According to r2SCAN-L, a neutral Ti vacancy (VTi) (8-fold site) in Ti5In3 intermetallic (P63/mcm) (32-atom host supercell, In-rich regime) (remark: doubtful: it includes the strain energy of another functional's geometry) has a defect formation enthalpy ΔH_f of 1.3 eV.
At the MACE-MPA-0 (machine-learned potential) level, a neutral Ni vacancy (VNi) (11-fold site) in Fe2Ni7 intermetallic (P-62m) (27-atom host supercell, Ni-rich regime) shows a defect formation enthalpy ΔH_f of 1.4 eV.
At the r2SCAN+SOC level, a neutral Pt vacancy (VPt) (site 3 of 3) in calcium platinum copper germanide (Ca2Pt4CuGe3) (P-4m2) (30-atom supercell, referenced to the pure elements) (remark: doubtful: it includes the strain energy of another functional's geometry) shows a defect formation enthalpy ΔH_f of 1.5 eV.
According to DFT-PBEsol, neutral interstitial La (La_{i}) in LaNiO6At (P312) (27-atom supercell, referenced to the pure elements) has a defect formation enthalpy ΔH_f of -3.6 eV.
According to OFR2, a neutral Rh vacancy in SrRh2SiGe (I4mm) (25-atom cell, from the pure elements) (remark: doubtful: it includes the strain energy of another functional's geometry) has a defect formation enthalpy ΔH_f of 2.3 eV.
According to DFT-r2SCAN, a neutral Mo vacancy (VMo) in TaMo2CN2 (P-6m2) (24-atom supercell, referenced to the pure elements) has a defect formation enthalpy ΔH_f of 3.4 eV.
At the DFT-HSE06 level, a neutral Ca vacancy in CaNi5 (P6/mmm) (36-atom cell, Ni-rich) (remark: doubtful: it includes the strain energy of another functional's geometry) shows a defect formation enthalpy ΔH_f of 0.8 eV.
At the DFT-PBEsol level, a neutral Al vacancy (VAl) (next to 3 N) in Al5N4As (Cm) (30-atom supercell, referenced to the pure elements) shows a defect formation enthalpy ΔH_f of 4.6 eV.
At the DFT-PBEsol level, a neutral Sr vacancy (VSr) in strontium magnesium phosphide (Sr3MgP) (Pm-3m) (40-atom supercell, referenced to the pure elements) shows a defect formation enthalpy ΔH_f of 2.0 eV.
According to DFT-HSE06, a neutral In vacancy (VIn) in calcium indium nitride (Ca3InN3) (P63/m) (28-atom supercell, referenced to the pure elements) (remark: doubtful: it includes the strain energy of another functional's geometry) has a defect formation enthalpy ΔH_f of 3.4 eV.
At the DFT-r2SCAN level, a neutral Zn vacancy (VZn) in Y4Au3Zn intermetallic (P4/mmm) (32-atom supercell, referenced to the pure elements) shows a defect formation enthalpy ΔH_f of 1.3 eV.
At the DFT (LDA) level, a neutral Sn vacancy (VSn) in zirconium tin platinum sulfide (ZrSnPtS6) (Cm) (36-atom supercell, referenced to the pure elements) (remark: doubtful: it includes the strain energy of another functional's geometry) shows a defect formation enthalpy ΔH_f of 3.7 eV.